Computed values

* 4H-SiC (space group P63mc), S on C's site next to vanadium (V, which isn't a vacancy) on Si's site, 4H polytype, charge +1, C3v symmetry: RPBE at r²SCAN's lattice average distance between the defect S atom and 3 neighboring Si atoms 2.182 angstrom
* silicon, S-Se pair (S(Si)–Se(Si)), charge 0, C3v symmetry: RPBE at r²SCAN's lattice average S–Si bond length (3 bonds of the defect S, 64-site supercell, single k-point) 2.303 angstrom